Calculated properties

Q: What does r²SCAN give for Ca₁₂Ag₆Sn in Im3̄?
A: The bare plasma frequency ω_pl is 1.74 eV, the √⟨v_F²⟩ is 2.17 ×10⁵ m/s and the interconnect figure of merit ρλ is 40.1 ×10⁻¹⁶ Ω m².

Q: What does r²SCAN give for Li₃RhNp₂Se₆ in C2/m?
A: The V_zz(Rh) is -1.51 ×10²¹ V/m² and the EFG asymmetry parameter η at the Rh site is 0.19.

Q: What does r²SCAN give for CdPdPt2O6 in Cmmm?
A: The effective mass of holes in the c direction is 1.0 m₀, the hole effective mass along the a axis is 1.2 m₀ and the hole mass along the b-axis is 1.9 m₀.

Task: estimate the r²SCAN result for Ti₄ZnC₃ in P6₃/mmc.
Answer: interband imaginary permittivity ε″ at 0.5 eV 52, interband imaginary permittivity ε″ at 0.75 eV 46, interband imaginary permittivity ε″ at 1 eV 42, interband imaginary permittivity ε″ at 1.25 eV 28, interband imaginary permittivity ε″ at 1.5 eV 16 and interband imaginary permittivity ε″ at 2 eV 14

Q: What does r²SCAN give for MgPd3Sn2 in C2/m?
A: The worst-axis resistivity scaling figure of merit ρ_0 × λ is 32.3 ×10⁻¹⁶ Ω m².

Q: What does r2SCAN+rVV10 give for K₂TlCeSe₄ in P2/m?
A: The mean Bader basin volume V_Bader of K is 21.6 Å^3, the mean Bader basin volume V_Bader of Tl is 23.4 Å^3, the mean Bader basin volume V_Bader of Ce is 20.6 Å^3 and the mean Bader basin volume V_Bader of Se is 37.9 Å^3.

Task: estimate the r2SCAN+rVV10 result for ordered Ba₀.₅Sr₀.₅PtAs in P3̄m1.
Answer: V_zz(Ba) -8.91 ×10²¹ V/m², EFG asymmetry parameter η at the Ba site 0.00, modulus of the barium nuclear quadrupole coupling e²Qq/h 50.9 MHz, highest zero-field quadrupole resonance frequency of the Ba nuclei 25.4 MHz, V_zz(Sr) -2.53 ×10²¹ V/m² and EFG asymmetry parameter η at the Sr site 0.00

Task: estimate the r²SCAN result for FeAlGe in P4₂/mmc (remark: metallic, and in good metals electrons carry most of the heat).
Answer: K/G 1.43, P-wave velocity V_P 5.95 km/s, transverse elastic wave velocity v_t 3.58 km/s, average speed of sound 3.96 km/s, Θ_D 477 K and minimum lattice thermal conductivity κ_min 1.2 W/(m K)

Task: estimate the r²SCAN result for La₃Si₅ in P6̄2c.
Answer: first-neighbor distance r(Si–Si) 2.37 Å and minimum La–Si interatomic distance 3.17 Å

Q: What does r²SCAN give for Y₃Cu₄B₄C₃ in I4/mmm?
A: The C11 is 249 GPa, the C12 is 116 GPa, the C13 is 85.6 GPa, the C33 is 282 GPa, the C44 is 62.1 GPa and the C66 is 127 GPa.

Q: What does r²SCAN give for Y₆Rh₅Pd in Cmmm?
A: The wavelength of the reflectance dip is 450 nm and the reflectivity at the dip wavelength is 33 %.

Task: estimate the r²SCAN result for Y₂Pt₄ZnSi₃ in P4̄m2.
Answer: formation energy from the elements -1.12 eV per atom

Q: What does r²SCAN give for FeRuRh₂Ir₄ in P4/mmm (remark: With all its spins parallel, the crystal lies 14 meV per spin above this order in r2SCAN, which is far less than in the model. So its spins don't follow the model, and none of these values can be relied on)?
A: The mean Fe spin moment together with the spin it induces in its surroundings is 2.85 μ_B.

Task: estimate the r²SCAN result for W₂Be₁₇ in R3̄m.
Answer: wavelength of the reflectance dip 390 nm and reflectivity at the dip wavelength 41 %

Task: estimate the r²SCAN result for MgRh2Zn8 in C2/m.
Answer: L* (CIELAB colour) 80, CIELAB red-green coordinate a* 3, CIELAB b* (+ yellow, − blue) 3 and chroma C* 4

Task: estimate the r²SCAN result for Mg2InGa5 in Pbam.
Answer: unscreened Drude plasma frequency ħω_p 8.53 eV, lowest unscreened intraband plasma energy over electric-field directions 8.44 eV, ħω of the lowest plasmon 13.14 eV, −ε_1/ε_2 at 633 nm 2.5, fraction of incident sunlight absorbed by an opaque specimen 11 % and visible light transmission (VLT) through a 10 nm film 12 %